DFT results

RhCl(CO)* → RhCl* + CO* on Rh(211) precovered with 15.0 O atoms/nm² (surface cell area 1.07 nm²) was studied in r2SCAN+rVV10//rev-vdW-DF2 (remark: this method puts whole depositions too far uphill; the surface itself rearranges; the layer rearranges into a higher form than its reference, and a lower one may exist; an adsorbed state may be short-lived; the search may have missed a lower arrangement of the layer; the slab's lower magnetic state isn't used), where its reaction energy with each species adsorbed separately equals 0.23 eV.

Within optB88-vdW//rev-vdW-DF2, the reaction HCOOH* → CHOH* + O* on Ru(0001) precovered with 1.3 cod per nm² (1.59 nm² cell, cod: 1,5-cyclooctadiene) (remark: not checked against measurements; an adsorbed state may be short-lived) is found to have a reaction energy with each species adsorbed separately of -0.48 eV.

SiH2Br2* → SiH2Br* + Br* on the Sc/Si-terminated ScSi(010) surface (lattice constants c < a < b) was studied in r2SCAN+rVV10//rev-vdW-DF2 (remark: not checked against measurements; an adsorbate has partly split; a bond is so stretched that an adsorbate may be little more than its pieces), where its reaction energy with each species adsorbed separately equals -0.82 eV.

Within optB88-vdW//rev-vdW-DF2, the elementary step H2(ads) + Cl(ads) → HCl(ads) + H(ads) on Al/Co-terminated CoAl(110) at a precoverage of 7.7 Cl nm⁻² (surface cell area 0.91 nm²) (remark: not checked against measurements; it may split as it lands) is found to have a reaction energy with each species adsorbed separately of 0.37 eV.